Within PBE0-D3(BJ)//ωB97X-D3(BJ), the gas-phase dissociative ionization e⁻ + RhCp(CO)(SMe2) → Rh(CO)(SMe2) + Cp⁺ + 2 e⁻ (remark: not checked against measurements) is found to have a thermochemical threshold at 0 K of 11.56 eV.

Within rev-vdW-DF2, the surface reaction SiCH3* + H* → CH4* + Si* on the Co/Si-terminated CoSi(100) surface (remark: this method missed its lab check) is found to have a reaction barrier referenced to the separately adsorbed reactants of 1.63 eV.

[1$\bar{1}$00]-tilt (11$\bar{2}$5) symmetric grain boundary in hexagonal close-packed ruthenium was studied in DFT (r2SCAN) (remark: not checked against measurements), where its work of separation per unit area equals 4.76 J/m².

(1-ethyl-1,4-cyclohexadiene)(ethylbenzene)ruthenium adsorbed on a full inhibitor layer of bis(dimethylamino)dimethylsilane (bound by SiMe2(NMe2)2 + H* → SiC4H12N* + C2H7N; 0.7 per nm²) on methylated a-SiO$_2$ representing SiOCH, with surface densities of 2.8 nm⁻² for Si-CH$_3$ and 1.4 nm⁻² for OH (1.45 nm² surface unit cell, gas-phase pressure of 10 Pa) was studied in transition-state theory on r2SCAN+rVV10 (remark: not checked against measurements; one patch of a glass that a learned potential made; the slab may have a lower form; with estimated vibrations), where its common logarithm of the fraction of sites occupied by the intact molecule at equilibrium at 250 °C, disregarding reactions equals -9.1.